r2SCAN+rVV10 predicts that the anatase modification of TiO2 ((001) epitaxial film at a biaxial misfit strain of -0.5%, I41/amd phase) (remark: not checked against measurements) has an average distance from Ti to its bonded neighbors of 1.941 Å, a d_min of Ti bonds of 1.923 Å, an effective co-ordination number of titanium of 6, a maximum Ti displacement from the ideal position of 0.00 Å and a maximum O displacement from the ideal position of 0.01 Å.